First-principles data

When an O atom (bonded to 2 In and 2 Zn; 3.32 Å from the defect) at an O vacancy (charge 0; the missing O was bonded to 2 In and 1 Zn; nearest metals In at 1.6 Å, In at 1.7 Å, Zn at 2.2 Å, Ga at 3.2 Å and Zn at 3.3 Å) in a-InGaZnO4 at a low density of 5.24 g/cm³ is calculated with HSE06 on r2SCAN geometries (remark: such values missed their lab check; a learned potential made the glass), the ¹⁷O NMR quadrupolar coupling parameter C_Q is -3.86 MHz.